Calculated properties

| Crystal | Case | Method | Remark | BE(Ti 2p3/2) relative to the Fermi edge with single-line experimental calibration [eV] |
|---|---|---|---|---|
| bare C54-TiSi2(001) | surface Ti atom (bonded to 6 Si, and to 5 C of the adsorbate; 0.5 Å above the adsorbate-free surface's top heavy atom) beside intact adsorbed Pt(MeCp)Me3, coverage 0.64 per nm² | PBEsol ΔSCF on r2SCAN+rVV10 geometries | its lab check passed, but had no case like this; the thin slab distorts; the surface is metastable, as it has a lower form; partly dissociated, with a bond stretched by over 18%; its calibration, in a metal, may not carry over; at best metastable, as a reacted form is lower | 454.25 |